DFT results

formula, system, theory, remark, ΔQ (-5/-6) [amu^½ Å], maximum atomic displacement between charge states -5 and -6 [Å]
baddeleyite-type HfO2, "Ir on the Hf site, total magnetization (μB): 0 for q = -5, 1 for q = -6, metastable minimum for q = -5", r2SCAN, the same atoms are lower as another defect; an unsure charge correction; one charge would lose its carrier to a band, 4.74, 0.38